Calculated properties

1. AgAuF₄ (I4/mcm, no. 140): PBE0 formation energy from the elements -1.19 eV/atom
2. FePd₆ (C2/m, no. 12): r2SCAN meta-GGA formation energy from the elements -0.11 eV/atom
3. ZnIn₂SnN₄ (Pmn2₁, no. 31): r2SCAN meta-GGA formation energy from the elements -0.09 eV/atom
4. ordered CdTe₀.₈Se₀.₂ (P3m1, no. 156): HSE06+D3 formation energy from the elements -0.50 eV/atom
5. TiW₂Re (F-43m, no. 216): r2SCAN meta-GGA formation energy from the elements -0.24 eV/atom
6. ScIr₂In (Fm-3m, no. 225): r2SCAN meta-GGA formation energy from the elements -0.73 eV/atom
7. Nb₂Si (I4/mcm, no. 140): DFT (PBEsol) formation energy from the elements -0.63 eV/atom
8. LiSr₄B₃N₆ (Im-3m, no. 229): r2SCAN meta-GGA formation energy from the elements -1.28 eV/atom
9. Ba₇W₄O₁₉ (C2/m, no. 12): r2SCAN meta-GGA formation energy from the elements -2.94 eV/atom
10. La15Ni20P20O10N (I4/m), no spin: r2SCAN meta-GGA formation energy from the elements -1.69 eV/atom
11. Hf₂Rh₃In₂ (R3m, no. 160): r2SCAN meta-GGA formation energy from the elements -0.79 eV/atom
12. rhombohedral perovskite LaGaO₃: r2SCAN meta-GGA formation energy from the elements -2.96 eV/atom
13. Nb₆OsAl (Pm-3, no. 200): r2SCAN meta-GGA formation energy from the elements -0.30 eV/atom
14. CaMgS₂ (R-3m, no. 166): r2SCAN meta-GGA formation energy from the elements -2.04 eV/atom
15. LuYRh₈B₈ (P-4m2, no. 115): r2SCAN meta-GGA formation energy from the elements -0.63 eV/atom
16. ZnSnN₂ (Pmc2₁, no. 26): r2SCAN meta-GGA formation energy from the elements -0.09 eV/atom
17. HfTe₄ (P4/mcc, no. 124): r2SCAN+rVV10 formation energy from the elements -0.58 eV/atom
18. LiSrB₃S₆ (Cc, no. 9): r2SCAN+rVV10 formation energy from the elements -1.04 eV/atom
19. Ta2Ni3 (I4/mmm): r2SCAN meta-GGA formation energy from the elements -0.20 eV/atom
20. HoInTe₂ (R-3m, no. 166): r2SCAN+rVV10 formation energy from the elements -1.12 eV/atom
21. fluorite-type CuAl₂: DFT (PBEsol) formation energy from the elements -0.18 eV/atom [experiment: CuAl2 (θ, I4/mcm): formation enthalpy -40.2 kJ/mol]
22. ordered CdGe₀.₅Si₀.₅As₂ (I-4, no. 82): HSE06 hybrid DFT formation energy from the elements -0.17 eV/atom
23. 6H-Ba₄Ta₂O₉ (P6₃/m, no. 176): r2SCAN meta-GGA formation energy from the elements -3.24 eV/atom
24. Heusler Fe₂MnAl (Fm-3m, no. 225), spin-restricted: r2SCAN meta-GGA formation energy from the elements 0.31 eV/atom